Simulation summary

fluorinated monoclinic HfO2(-111), with 18.3 F per nm², surface F atom (bonded to Hf, and to Al of the adsorbate; 0.5 Å below the adsorbate-free surface's top heavy atom) beside intact adsorbed AlMe2(OiPr), coverage 0.76 per nm² / HSE06 ΔSCF on r²SCAN+rVV10 geometries (remark: its lab check passed, but had no case like this; the surface is metastable, as it has a lower form; a bond of the surface opens) / F 1s core ionization energy (relative to the vacuum level of the surface with no adsorbate, calibrated using one experimental peak): 692.98 eV